DFT results

compound, space group, measured, theory, remark, highest Γ-point phonon frequency [cm^-1]
Si, -, highest zone-centre phonon = 520 cm⁻¹ (Raman scattering), SevenNet-0 (machine-learned potential), without LO-TO splitting, 417
MnZrO3, R3c, -, rigid-ion Morse (force field), without LO-TO splitting, 872